Formula  Case  Method  Remark  Core-level Ru 3d5/2 binding energy (from the Fermi level, calibrated to one measured line) [eV]  Core-level Ru 3d5/2 binding-energy shift (relative to the substrate's own line) [eV]
Ru(0001), with a quarter layer of O in hcp hollows (2×2)  surface Ru atom (bonded to O and 9 Ru, and to C of the adsorbate; 1.0 Å below the adsorbate-free surface's top heavy atom) beside the adsorbed product of the step Ru(EtCp)2 → Ru(EtCp)* + EtCp*, coverage 0.99 per nm²  RPBE ΔSCF on r2SCAN+rVV10 geometries  its lab check passed, but had no case like this; the product may have lower forms  279.92  -0.08